First-principles data

When Si3C in P-4m2 (+3.6% biaxial strain in (001), no Poisson relaxation) is calculated with Tersoff (force field), the energy difference ΔE with respect to the unstrained lattice is 35.81 meV atom⁻¹ and the average of the two in-plane principal stresses (tension taken as positive) is 10.33 GPa. When SiO2 in P6422 (+1.5% uniaxial strain along [1-100]) is calculated with Tersoff (force field), the energy difference ΔE with respect to the unstrained lattice is 0.868 meV atom⁻¹ and the σ_uniaxial (tensile > 0) is 1.321 GPa. We ran PET-OMat-S+D3(BJ) (machine-learned potential) on MoSTe in R3m (+2% uniaxial strain along [1-100]) and found that its energy difference ΔE with respect to the unstrained lattice is 4.050 meV atom⁻¹ and its σ_uniaxial (tensile > 0) is 3.308 GPa. We ran GGA-PBEsol on marcasite-type iron diphosphide (+3% (001) biaxial strain) (remark: doubtful) and found that its energy difference ΔE with respect to the unstrained lattice is 34.31 meV atom⁻¹.